First-principles data

With r2SCAN meta-GGA, we obtain for gallium(III) antimonide (F-43m) (uniaxial strain ⊥ (100), zero transverse strain) a bond distance r_Ga–Sb (bond with the largest elongation, ε_tensile = 33%) of 2.978 Å, a bond distance r_Ga–Sb (bond with the largest elongation, ε_tensile = 36%) of 3.009 Å, a bond distance r_Ga–Sb (bond with the largest elongation, ε_tensile = 39%) of 3.041 Å and a bond distance r_Ga–Sb (bond with the largest elongation, ε_tensile = 42%) of 3.074 Å.